Computed values

Na3NpO4 [Fmmm, #69] | DFT (r2SCAN) | net magnetic moment μ 0.00 μ_B/atom